Calculated properties

| Crystal | Symmetry | System | Theory | Remark | Result | experimental value |
|---|---|---|---|---|---|---|
| Sr2AsI | R-3m | - | PBEsol | - | hole conductivity effective mass (directional harmonic mean) 0.571 m_e; arithmetic mean of the Voigt and Reuss shear moduli 18.08 GPa; VRH-averaged elastic modulus E 45.01 GPa; elastic modulus C11 59.15 GPa; elastic modulus C12 17.00 GPa | - |
| BP | P4_2/mnm | - | r2SCAN | - | hole conductivity effective mass (directional harmonic mean) 0.360 m_e | - |
| C6H2Br2N2O | P212121 | at 1 GPa | r2SCAN+D3(BJ) | doubtful: two programs disagree under rVV10 | hole conductivity effective mass (directional harmonic mean) 5.366 m_e | - |
| C6H4S4 | P-1 | at 1.5 GPa | MGGAC | - | hole conductivity effective mass (directional harmonic mean) 1.976 m_e | - |
| RbHg2GaTe4 | I222 | - | PBEsol | - | hole conductivity effective mass (directional harmonic mean) 0.801 m_e; arithmetic mean of the Voigt and Reuss shear moduli 8.15 GPa; VRH-averaged elastic modulus E 20.98 GPa; Poisson's ratio (Hill) 0.287; speed of sound (longitudinal, polycrystalline) 2.093 km s⁻¹ | - |
| Mg5PbSSe5 | R3 | - | vdW-DF3-opt2 | - | hole conductivity effective mass (directional harmonic mean) 1.249 m_e | - |
| PbMoO4 | I4_1/amd | - | r2SCAN | - | hole conductivity effective mass (directional harmonic mean) 0.615 m_e; arithmetic mean of the Voigt and Reuss shear moduli 17.54 GPa; VRH-averaged elastic modulus E 48.57 GPa; elastic modulus C11 115.3 GPa; elastic modulus C12 31.95 GPa | PbMoO4 (I41/a): shear modulus 24.45 GPa (298 K, Hill average from single-crystal elastic constants, ultrasonic pulse), Young's modulus 66 GPa |
| Be2Zn5S7 | R3m | under biaxial strain of +1% in the (0001) plane | r2SCAN | - | hole conductivity effective mass (directional harmonic mean) 0.573 m_e; strain energy per atom 1.880 meV per atom; mean in-plane stress σ∥ (positive = tensile) 1.636 GPa | - |
| C20H16 | P-1 | at 3 GPa | HSE06+D3 | doubtful: two programs disagree under rVV10 | hole conductivity effective mass (directional harmonic mean) 2.396 m_e | - |
| Cu2Bi2O2SSe | P4mm | - | r2SCAN+D4 | - | hole conductivity effective mass (directional harmonic mean) 0.650 m_e | - |
| beta-BeO | - | -2% uniaxial deformation along [100] | GLLB-SC | - | hole conductivity effective mass (directional harmonic mean) 3.680 m_e | - |
| LiTaI6 | C2/m | - | rev-vdW-DF2 | - | hole conductivity effective mass (directional harmonic mean) 0.590 m_e | - |
| SrHgS2O8 | R-3 | - | WC | doubtful | hole conductivity effective mass (directional harmonic mean) 2.495 m_e | - |
| SrCaF4 | P4/mmm | -1% biaxial strain in the (001) plane | HSE06 | doubtful | hole conductivity effective mass (directional harmonic mean) 2.110 m_e | - |
| Ag3LaGa2O6 | C2/m | +1% uniaxial deformation along [100] | HSE06 | doubtful | hole conductivity effective mass (directional harmonic mean) 1.264 m_e | - |
| CaTiO3 | Amm2 | - | AM05 | - | hole conductivity effective mass (directional harmonic mean) 1.253 m_e | - |
| stannite-type CuMn2InSe4 | - | +1% [110] uniaxial strain, lateral dimensions fixed | r2SCAN | doubtful | hole conductivity effective mass (directional harmonic mean) 0.738 m_e | - |
| InGaSSe | Pmn21 | -1% biaxial strain in the (001) plane | GLLB-SC | - | hole conductivity effective mass (directional harmonic mean) 0.750 m_e | - |
| BaPbAl4Se4Te4 | C222 | - | r2SCAN | - | hole conductivity effective mass (directional harmonic mean) 0.523 m_e; median optical transition energy 5.014 eV | - |
| HCl | Pnma | at 1.5 GPa | rev-vdW-DF2 | - | hole conductivity effective mass (directional harmonic mean) 1.239 m_e | - |
| Be2Mg3Se2Te3 | R3m | - | SCAN+rVV10 | - | hole conductivity effective mass (directional harmonic mean) 0.482 m_e | - |
| Na5AgAs2S8 | Pm | -1.5% uniaxial deformation along [010] | r2SCAN | doubtful | hole conductivity effective mass (directional harmonic mean) 1.376 m_e | - |
| TeO3 | Ama2 | - | r2SCAN+rVV10 | doubtful | hole conductivity effective mass (directional harmonic mean) 2.407 m_e | - |
| Li3TaO4 | Pmn2_1 | - | PBEsol | doubtful | hole conductivity effective mass (directional harmonic mean) 3.126 m_e | - |
| AgGaS2 | R-3m | shear strain of +0.75% between the [11-20] and [1-100] directions | HSE06 | doubtful | hole conductivity effective mass (directional harmonic mean) 0.558 m_e | - |
| ScTaN2O | Fmmm | - | mBEEF | - | hole conductivity effective mass (directional harmonic mean) 0.387 m_e | - |
| BiOF | R-3m | - | r2SCAN+D4 | doubtful | hole conductivity effective mass (directional harmonic mean) 1.671 m_e | - |
| LaSn2TaO6 | R-3 | - | LAK | - | hole conductivity effective mass (directional harmonic mean) 0.716 m_e | - |
| AgAlSTe | P1 | 58% unlike-species pairs, P1 ordering | r2SCAN | doubtful | hole conductivity effective mass (directional harmonic mean) 0.602 m_e | - |
| α-SrSiO3 | - | +2.4% [010] uniaxial strain, lateral dimensions fixed | PBEsol | doubtful | hole conductivity effective mass (directional harmonic mean) 4.275 m_e | - |
| MgHgZn2TeSe3 | Cm | +3% biaxial strain in the (001) plane, other dimensions held | r2SCAN | - | hole conductivity effective mass (directional harmonic mean) 0.277 m_e; strain energy per atom 15.37 meV per atom; mean in-plane stress σ∥ (positive = tensile) 2.962 GPa | - |
| AgGeSeF | P4/nmm | - | LDA | - | hole conductivity effective mass (directional harmonic mean) 0.391 m_e | - |